Q: What does r2SCAN give for Mg2Ir4AlSi3 [P-4m2, No. 115]?
A: The second-order elastic constant C11 is 226 GPa, the second-order elastic constant C12 is 148 GPa, the second-order elastic constant C13 is 138 GPa, the second-order elastic constant C33 is 287 GPa, the second-order elastic constant C44 is 41.4 GPa and the second-order elastic constant C66 is 106 GPa.

Task: estimate the r2SCAN+rVV10 result for C10H8Cl2HgN2S2 [C2/c, No. 15].
Answer: second-order elastic constant C46 0.7 GPa

Task: estimate the r2SCAN result for ordered Mg0.25Cd0.25Zn0.5O [I-42m, No. 121].
Answer: second-order elastic constant C11 159 GPa, second-order elastic constant C12 122 GPa, second-order elastic constant C13 119 GPa, second-order elastic constant C33 143 GPa, second-order elastic constant C44 55.9 GPa and second-order elastic constant C66 59.0 GPa

Task: estimate the r2SCAN+U+rVV10 result for C12H18Dy2N2NiO20 [P-1, No. 2].
Answer: second-order elastic constant C24 -1.2 GPa, second-order elastic constant C25 -1.7 GPa, second-order elastic constant C26 -1.2 GPa, second-order elastic constant C34 1.3 GPa, second-order elastic constant C35 -17.4 GPa and second-order elastic constant C36 -4.8 GPa

Task: estimate the r2SCAN result for La4ZrN5 [I4, No. 79].
Answer: second-order elastic constant C16 4.5 GPa

Q: What does r2SCAN give for Y3ZrNi8 [R3m, No. 160]?
A: The second-order elastic constant C11 is 226 GPa, the second-order elastic constant C12 is 101 GPa, the second-order elastic constant C13 is 93.1 GPa, the second-order elastic constant C33 is 231 GPa, the second-order elastic constant C44 is 54.9 GPa and the second-order elastic constant C14 is -10.6 GPa.

Task: estimate the r2SCAN result for Ca3Au7Ge4 [Imm2, No. 44].
Answer: second-order elastic constant C44 34.1 GPa, second-order elastic constant C55 31.4 GPa and second-order elastic constant C66 19.9 GPa

Q: What does r2SCAN give for Mg2CuSn [P2_1/m, No. 11]?
A: The second-order elastic constant C11 is 109 GPa, the second-order elastic constant C12 is 47.9 GPa, the second-order elastic constant C13 is 42.9 GPa, the second-order elastic constant C22 is 118 GPa, the second-order elastic constant C23 is 38.4 GPa and the second-order elastic constant C33 is 69.7 GPa.

Q: What does r2SCAN+U give for Sr2GdMoO6 [P2_1/c, No. 14]?
A: The second-order elastic constant C46 is 7.9 GPa.

Task: estimate the r2SCAN result for Sc3CP [Cmcm].
Answer: second-order elastic constant C11 243 GPa, second-order elastic constant C12 63.0 GPa, second-order elastic constant C13 58.9 GPa, second-order elastic constant C22 155 GPa, second-order elastic constant C23 83.6 GPa and second-order elastic constant C33 233 GPa

Q: What does r2SCAN give for AgAu4Zn [C2/m]?
A: The second-order elastic constant C46 is -10.8 GPa.

Task: estimate the r2SCAN result for Sr2CuGa3 [Fmmm, No. 69].
Answer: second-order elastic constant C11 52.2 GPa, second-order elastic constant C12 31.8 GPa, second-order elastic constant C13 32.1 GPa, second-order elastic constant C22 98.4 GPa, second-order elastic constant C23 32.7 GPa and second-order elastic constant C33 98.7 GPa